Computed values

At the RPBE on r2SCAN+rVV10 geometries level, one W atom adsorbed on 6% biaxially tensile-strained free-standing pristine monolayer 1H-WSe$_2$ (remark: the same calculation in r2SCAN+rVV10 missed its lab check) shows a binding energy at the most stable site, relative to the free atom (positive = bound) of 4.98 eV and an energy of the transition state for crossing the sheet, with the free atom as zero of -2.26 eV.

According to DFT-r2SCAN, a Zn atom (bonded to 4 O at 1.90 to 2.06 Å) in a-InGaZnO$_4$ (low density, 5.24 g/cc) (non-defective cell, melt-quench realization 3) (remark: such values missed their lab check; a learned potential made the glass) has a ⁶⁷Zn NMR quadrupolar coupling parameter C_Q of 13.3 MHz and an electric-field-gradient (EFG) asymmetry η of 0.88.

At the RPBE on r2SCAN geometries level, Fe migration by the vacancy mechanism in RuAl in Pm-3m (on Al's site, paired with a vacancy of Al) (remark: the same calculation in r2SCAN missed its lab check; the vacancy wasn't relaxed in its final electronic state) shows a diffusion activation energy at constant vacancy concentration of 3.58 eV.

At the DFT-HSE06 level, an O vacancy near the interface of amorphous Al2O3 on amorphous SiO2 (3.0 Å into the amorphous SiO2 from interface 2, at a site bonded to 2 Si) (remark: one site in one model) shows a net spin polarization N↑ − N↓ in charge state +1 of 1 Bohr magnetons, a closest Si–Si distance across the vacancy at charge +1 of 4.26 Å and a max. Hirshfeld spin per atom (Si, q = +1) of 0.69 Bohr magnetons.

According to TASK on r2SCAN geometries, C2/m β-Ga$_2$O$_3$ with 1.67% Mo substitution on the Ga sublattice (6.3×10²⁰ dopants/cm³) (dopants: neutral and periodic, site neighbors: 6 O, lattice: undoped r2SCAN, SOC: off) (remark: not checked against measurements) has a calculated mean energy of the second-lowest majority-spin impurity band in the gap (above the valence band edge) of 2.84 eV, a calculated bottom of the second-lowest majority-spin impurity band in the gap (above the valence band edge) of 2.83 eV, a calculated top of the second-lowest majority-spin impurity band in the gap (above the valence band edge) of 2.85 eV, a filling of the second-lowest majority-spin impurity band in the gap of 100 %, a share on Mo of the second-lowest majority-spin impurity band in the gap of 79 % and a weight of the second-lowest majority-spin in-gap impurity band on the atoms neighboring Mo of 15 %.

At the r2SCAN+rVV10 level, a free-standing (112)-oriented anatase TiO$_2$ film (I41/amd, 6 cation layers thick) (1 HF(ads) per side per cell, cell area 29 Å²) (remark: not checked against measurements) shows a cation sublattice layer spacing L1–L2 (L1 at the surface, both faces averaged) of 2.311 Å, a cation sublattice layer spacing L2–L3 (L1 at the surface, both faces averaged) of 2.327 Å and a cation sublattice layer spacing L3–L4 (L1 at the surface, both faces averaged) of 2.321 Å.

At the RPBE on r2SCAN geometries level, Ag on W's site in amorphous WN (mean over sites) (remark: not checked against measurements; a learned potential made the glass; only 2 sites gave a value; sites were chosen for an easy hop of the host's atom) shows a migration barrier into a neighboring W vacancy of 0.08 eV.

According to harmonic transition-state theory on optB88-vdW//rev-vdW-DF2, the reaction Nb(CH3)3Cl2* + H* → Nb(CH3)3Cl* + HCl* on Si-terminated NbSi2(10-12) (remark: the same calculation in rev-vdW-DF2 missed its lab check on barriers; a lower path, on which other bonds change too, may exist) has a log10 of the forward rate coefficient in s⁻¹ per surface site at 200 °C, for unit coverages of the reactants of -5.0, a log10 of the forward rate coefficient in s⁻¹ per surface site at 300 °C, for unit coverages of the reactants of -1.7, a log10 of the forward rate coefficient in s⁻¹ per surface site at 400 °C, for unit coverages of the reactants of 0.7 and a log10 of the reverse rate constant in s⁻¹ at 300 °C, per site at unit coverages of 5.3.

At the HSE06 on r2SCAN geometries level, an In atom (bonded to 5 O; to 6 O without the defect; 2.59 Å from the defect) at an O vacancy holding two H (charge +2; as one H on metal and a hydroxyl; the missing O was bonded to 4 In; nearest metals In at 2.0 Å, In at 2.1 Å, In at 2.4 Å, In at 2.6 Å and In at 3.5 Å) in amorphous In-Zn oxide (In:Zn = 1:1) (remark: such values missed their lab check, which had only other elements; a learned potential made the glass; the sign means little, as η is near 1) shows a ¹¹⁵In nuclear quadrupole coupling constant (C_Q) of -183 MHz.

At the r2SCAN-D4//ωB97X-D3(BJ) level, gaseous TiClBr2 (name: dibromochlorotitanium) shows a vertical ionization energy of 8.64 eV.

According to ωB97M-V/SMD//B3LYP-D4, the H$_3$PO$_4$-assisted Si-O hydrolysis step in aqueous etching of SiO$_2$ (modeled by the Si(OSiH$_3$)$_2$(OCH$_3$)-OSiH$_3$ cluster) (3 added explicit waters, c(etchant) = 1 mol/L, associative path instead of the lowest path located) (remark: this method missed its lab check) has a ΔG‡ at 25 °C (maximum rise in G from the reactants or any prior minimum) of 120.5 kJ/mol.

According to DFT-PBEsol, perovskite-phase CaTiO$_3$ with Zr occupying 1 of the Ti sites in 8 formula units (stress-free, space group P1, pseudocubic axes a ≤ b ≤ c) (remark: not checked against measurements) has a unit cell parameter a of 3.821 Å, a b of 3.836 Å, a c-axis lattice constant of 3.841 Å, a cell volume per formula unit of 56.29 Å^3, a mean octahedron–anion–octahedron bond angle of 152.2 degrees and a largest absolute difference between a cell angle and 90° of 1.3 degrees.

At the HSE06 on r2SCAN+rVV10 geometries level, a free-standing (100) film of 6 cation layers cut from antipolar orthorhombic (Pbca) HfO2 (indexed on a 10.0 × 5.2 × 5.0 Å cell, at +3% biaxial strain, bare) (remark: not checked against measurements; it may have no barrier to the lower form; only metastable; the k-mesh can miss a band edge) shows an electron affinity measured from the bulk E$_C$ to the mean of the two surface vacuum levels of 3.01 eV.

According to r2SCAN+rVV10, H2 adsorbed on a full inhibitor layer of bis(dimethylamino)dimethylsilane (bound by SiMe2(NMe2)2 + H* → SiC4H12N* + C2H7N; 2.1 per nm²) on amorphous SiO$_2$ surface bearing 4.1 OH groups per nm² (cell footprint 1.45 nm²) (remark: one patch of a glass that a learned potential made; the slab has a lower form) has a dipole moment change per cell upon adsorption (positive end outward = positive) of -0.02 e Å, a zero-point energy (ZPE) contribution to the adsorption energy of 0.07 eV and an adsorption entropy from harmonic vibrational frequencies at 250 °C and 1 bar of -86 J/(mol K).

At the rev-vdW-DF2//r2SCAN+rVV10 level, the reaction O-[C3H9Si]* + Mo(NtBu)2(NMe2)2 → O-Mo(NtBu)2(NMe2)* + [C3H9Si]NMe2 (Mo(NtBu)2(NMe2)2 = bis(tert-butylimido)bis(dimethylamido)molybdenum) at a full inhibitor layer of (dimethylamino)trimethylsilane (bound by SiMe3(NMe2) + H* → SiC3H9* + C2H7N; 2.7 per nm²), less one molecule per cell, on amorphous Al$_2$O$_3$ surface bearing 7.2 OH groups per nm² (cell footprint 1.11 nm²) (remark: not checked against measurements; one patch of a glass that a learned potential made; the slab has a lower form) shows a transition-state level, with the zero of energy at the separated reactants of 0.74 eV, a reaction energy before product desorption, relative to the separated reactants of 0.30 eV and a reaction energy including product desorption, relative to the separated reactants of 0.03 eV.

According to DFT-PBEsol, Ga$_9$Rh$_2$ in P2$_1$/c (at the r2SCAN equilibrium geometry, lattice constants ordered b < a < c) has a resistivity-mean free path product ρλ in the constant-λ approximation (from the orientationally averaged conductivity) of 25.1 ×10⁻¹⁶ Ω m².